Simulation summary

We ran LAK on r2SCAN geometries on an O atom (bonded to 2 Ga and 1 Zn; 3.66 Å from the defect) at interstitial H (charge +1; as a hydroxyl; nearest metals Zn at 2.5 Å, In at 2.6 Å, In at 2.6 Å, In at 2.7 Å and Ga at 2.9 Å) in a-InGaZnO4 (low density, 5.53 g/cc) (remark: such values missed their lab check; a learned potential made the glass) and found that its ¹⁷O quadrupole coupling constant (C_Q) is 5.43 MHz.